Simulation summary

rhombohedral Bi1 S1 Sb1 Te2 (space group R3m, No. 160) by r2SCAN+rVV10 => layer exfoliation energy 19.1 meV/Å², exfoliation energy 59 meV atom⁻¹, electrostatic potential step across the monolayer 0.13 eV